Computed values

DFT (PBEsol) predicts that tin carbide (SnC) (P4̄m2, tetragonal) has a calculated energy gap of 0.00 eV.